Computed values

crystal; case; theory; remark; result
reaction chain-C6* → 2 CCC* on Al-terminated θ-CuAl2(001); chain-C6: a chain of bare carbon atoms; r²SCAN+rVV10//rev-vdW-DF2; "the same calculation in rev-vdW-DF2 missed its lab check; a much lower path may exist"; activation barrier from the adsorbed reactant 1.67 eV
bare Ru(0001) surface; "reaction Ru(tmm)(CO)3 → Ru(tmm)(CO)2* + CO* (Ru(tmm)(CO)3 = tricarbonyl(trimethylenemethane)ruthenium) at a full inhibitor layer of 1-hexyne (bound by BuCCH → C6H9* + ½ H2; 6.3 per nm²), surface cell area 1.57 nm²"; r²SCAN+rVV10; "not checked against measurements; from a constrained structure, not a true saddle"; "transition-state energy (relative to the separated reactants) 7.63 eV; activation barrier (from the adsorbed state) 8.01 eV; shift of the transition-state energy by the inhibitor (inhibited less uninhibited surface, each at its best site) 11.57 eV"
monoclinic HfO₂; cobalt on the hafnium site, charge +2, spin 3/2, about C1 symmetry, nucleus: Co with 6 O at 1.84 to 1.97 Å, part of the defect and with the most spin; DD-PBE0 on HSE06 geometries; "not checked against measurements; a lower, rearranged state exists; the ground state is unsure"; quadrupole coupling eQVzz/h of ⁵⁹Co -149 MHz
the reaction AlBr2* → AlBr* + Br* on Al/Sc-terminated Al3Sc(111); -; optB88-vdW//rev-vdW-DF2; this method puts whole depositions too far uphill; reaction energy (each species adsorbed separately) -0.12 eV